HN(CH₃)₂/Mo(111) by rev-vdW-DF2 → ΔE_ZPE upon adsorption 0.06 eV, adsorbate net charge from Bader charge analysis 0.01 e, work-function difference between the surface with and without the adsorbate, one adsorbate per 1.2 nm² -0.69 eV, largest harmonic frequency of the adsorbed species 3294 cm⁻¹
c-C(CH₂CH₃)CH₂CH₂CHCHCH/Ru(0001) by rev-vdW-DF2 → ΔE_ZPE upon adsorption -0.08 eV, adsorbate net charge from Bader charge analysis -0.32 e, work-function difference between the surface with and without the adsorbate, one adsorbate per 1.02 nm² -1.28 eV, largest harmonic frequency of the adsorbed species 3043 cm⁻¹
Al(CH3)3 adsorbed on Al-terminated θ-CuAl2(001) by rev-vdW-DF2 → ΔE_ZPE upon adsorption 0.02 eV, adsorbate net charge from Bader charge analysis -0.25 e, work-function difference between the surface with and without the adsorbate, one adsorbate per 1.46 nm² -0.05 eV, largest harmonic frequency of the adsorbed species 3016 cm⁻¹
C2H6 adsorbed on Al-terminated Al3Ti(110) by rev-vdW-DF2 → ΔE_ZPE upon adsorption 0.01 eV, adsorbate net charge from Bader charge analysis -0.05 e, work-function difference between the surface with and without the adsorbate, one adsorbate per 1.4 nm² -0.05 eV, largest harmonic frequency of the adsorbed species 3007 cm⁻¹
O₂/Ir(111) by rev-vdW-DF2 → ΔE_ZPE upon adsorption 0.05 eV, adsorbate net charge from Bader charge analysis -0.66 e, work-function difference between the surface with and without the adsorbate, one adsorbate per 1.03 nm² 0.18 eV, largest harmonic frequency of the adsorbed species 713 cm⁻¹
adsorbed SiF₃N(CH₃)₂ on the Ni-terminated (100) surface of δ-Ni₂Si (axis convention b < a < c) by rev-vdW-DF2 → ΔE_ZPE upon adsorption 0.04 eV, adsorbate net charge from Bader charge analysis 0.02 e, work-function difference between the surface with and without the adsorbate, one adsorbate per 1.05 nm² -0.70 eV, largest harmonic frequency of the adsorbed species 3037 cm⁻¹
SiHBr₃/C54-TiSi₂(111) (Si-terminated) by rev-vdW-DF2 (remark: some starts fell apart, so it may be short-lived) → ΔE_ZPE upon adsorption 0.02 eV, adsorbate net charge from Bader charge analysis -0.03 e, work-function difference between the surface with and without the adsorbate, one adsorbate per 1.36 nm² -0.24 eV, largest harmonic frequency of the adsorbed species 2211 cm⁻¹
atomic Cl adsorbed on Al-terminated γ-TiAl(110) by rev-vdW-DF2 → ΔE_ZPE upon adsorption 0.02 eV, adsorbate net charge from Bader charge analysis -0.88 e, work-function difference between the surface with and without the adsorbate, one adsorbate per 1.37 nm² 0.15 eV, largest harmonic frequency of the adsorbed species 215 cm⁻¹